Calculated properties

With rev-vdW-DF2, we obtain for a neutral B-site vacancy in AlAs₂B [No. 115] (supercell size: 32 atoms) (remark: doubtful: the moment doesn't fit the electron count, so bands are partly filled on this k-mesh) a cell spin magnetic moment of 0.777 Bohr magnetons and a highest spin moment of any atom of 0.050 Bohr magnetons.
With WC, we obtain for a slab model of the (112̄0) surface of BiCsF₆ (thickness ≈ 8 Å, Cl substituted for the outermost F) an ionization energy of 8.10 eV.
Calculations on a freestanding sheet of HgPSe₃ [No. 15] (1-layer slab) with r²SCAN+rVV10 yield an ionization energy of 5.98 eV.
With optB88-vdW, we obtain for a freestanding sheet of CO₂Ti₂ [No. 119] (2 ML) a cleavage energy Ecl of 0.56 J/m^2.
With PET-OMAD-S+D3(BJ) (machine-learned potential), we obtain for the (111) face of H₆Na₂Pt [No. 225] (t_film = 12.5 Å) an E_surf of 0.44 J/m^2.
Calculations on the (010) face of BaPb [No. 63] (t_film = 19.4 Å) with DFT (PBE) yield an electronic density of states near the Fermi level (within about 0.2 eV) of 0.390 states/eV per atom.
With r2SCAN meta-GGA, we obtain for a Mn atom occupying a Cd lattice site (next to 1 Se and 3 Te) in Cd₂HgSeTe₂ [No. 156] (1 in every 8 substituted) (remark: doubtful: the moment doesn't fit the electron count, so bands are partly filled on this k-mesh) a calculated highest occupied to lowest unoccupied eigenvalue gap of 0.000 eV.
Calculations on AgAu [No. 187] with DFT (PBEsol) (remark: doubtful: it includes the strain energy of another functional's geometry) yield a ΔHf of -0.02 eV per atom. Experimentally, Ag0.5Au0.5 (alloy, Fm-3m) has a formation enthalpy of -0.95 kcal/mol (solid solution).
Calculations on a Si atom occupying an Al lattice site in AlGaO₃ [No. 148] (1 in every 8 substituted) with DFT (PBE) yield a unit-cell edge length a of 4.948 angstrom, a c-axis lattice parameter of 13.51 angstrom, a mean dopant–neighbour distance over the 6 closest atoms of 1.834 angstrom and a relative change in volume per atom of 1.167 %.
Calculations on the (010) surface of AgTlTe [Pnma] (7.3 Å film) with HSE06@PBE yield an ionization energy of 5.07 eV.
With DFT-LDA, we obtain for a freestanding sheet of CuI [No. 156] (2 ML) an ionization energy of 4.97 eV. In experiments on CuI (F-43m), the ionisation energy is 6 eV (photoemission threshold).
Calculations on a freestanding sheet of BN [No. 187] (3 ML) with SCAN yield an ionization energy of 6.02 eV.